Crystal & Space group & Case & Method & Remark & Result & experimental value \\
\hline
Sc4RuCo3 & P4/mmm, no. 123 & tantalum atom occupying a scandium lattice site (TaSc) (next to 8 Co), 1 of 16 replaced & MACE-MPA-0 (machine-learned potential) & - & ΔE_sub 0.08 eV & - \\
MgScZnIn & F-43m & (110) surface, 16.8 Å film & DFT (LDA) & - & workfunction 3.92 eV & - \\
TmAl3B4O12 & R32 & neutral B vacancy (site 1 of 2), 40-atom cell, from the pure elements & MACE-MPA-0 (machine-learned potential) & - & ΔE_f 10.82 eV & - \\
NbVNi & Amm2, no. 38 & zirconium atom occupying a vanadium lattice site (Zr_V) (site 1 of 3), 1 of 12 replaced & DFT-PBEsol & - & ΔE_sub 1.44 eV & - \\
NbMnIrAl & F-43m, no. 216 & (110) surface plane, 10.7 Å thick film & HISS & doubtful & computed bandgap energy 0.45 eV & - \\
CdS & Pmmn, no. 59 & - & DFT (LDA) & - & computed largest E_g near the Fermi energy 0.938 eV; computed gap between the highest occupied and lowest unoccupied levels 0.938 eV & CdS (P63mc): band gap = 2.42 eV (bulk) \\
AuCu4 & C2/m & - & vdW-DF-cx & - & density of states within about 0.4 eV of the Fermi energy 0.277 states/eV per atom & - \\
NiCu5Al2 & P4/mmm & neutral Al-on-Cu antisite (next to 4 Al, 6 Cu and 2 Ni), 32-atom cell, from the pure elements & PET-OMAD-S (machine-learned potential) & - & ΔE_f -0.41 eV & - \\
FeSi & Pm-3m & (110) surface, 5.8 Å film & HISS & - & workfunction 4.72 eV & - \\
BaPbSn2O6 & Pmm2 & neutral Ba interstitial, 40-atom cell, from the pure elements & DFT (r2SCAN) & doubtful & ΔE_f 5.54 eV & - \\
ScPb2 & P21/m, no. 11 & - & optPBE-vdW & - & computed bandgap energy 0.00 eV & - \\
RhCo4Al5 & P4/mmm, no. 123 & nickel atom occupying a rhodium lattice site (NiRh), 1 of 4 replaced & DFT (r2SCAN) & doubtful & lattice parameter a 2.867 Å; length of lattice vector c 14.21 Å; average distance from the dopant site to its 14 nearest neighbors 2.683 Å; change in average atomic volume 0.100 % & - \\
In3Al3NP5 & P3m1, no. 156 & gallium atom occupying an aluminum lattice site (GaAl) (site 1 of 3), 1 of 9 replaced & optB88-vdW & doubtful: it includes the strain energy of another functional's geometry & ΔE_sub 0.71 eV & - \\
Co7Ge2Si2 & P-6m2 & - & DFT (r2SCAN) & - & density of states within about 0.4 eV of the Fermi energy 0.749 states/eV per atom; spin polarisation near the Fermi level -43.76 %; maximum local spin moment 1.826 μ_B & - \\
B11 TiAg & P4/nmm & Au substituting for Ti, 1 in 16 & DFT (r2SCAN) & - & lattice parameter a 2.878 Å; length of lattice vector c 8.270 Å; average distance from the dopant site to its 12 nearest neighbors 2.874 Å; change in average atomic volume -0.070 % & - \\
CuAu2Te4 & C2/m & Br substituting for Te (7-fold site), 1 in 16 & PET-OMat-S (machine-learned potential) & - & ΔE_sub -0.17 eV & - \\